DFT results

| Crystal | Case | Method | Remark | LTC at 300 K with a 20 nm boundary MFP [W m-1 K-1] | LTC at 300 K with a 100 nm boundary MFP [W m-1 K-1] | LTC at 300 K with a 1000 nm boundary MFP [W m-1 K-1] |
|---|---|---|---|---|---|---|
| 4H-silicon carbide | fluorine on the carbon site, 4H phase, F displaced from the C h site on relaxation, +1 charge state, 1×10²⁰ defects per cm³, without scattering by free carriers, isotropic average | HSE06 (partly with r2SCAN force constants) + T-matrix and Boltzmann transport | the same calculation in r2SCAN missed its lab check on dopants that give free carriers; the defect's scattering is probably a little low; from a small supercell, whose images affect the defect strongly | 24.8 | 49.6 | 79.4 |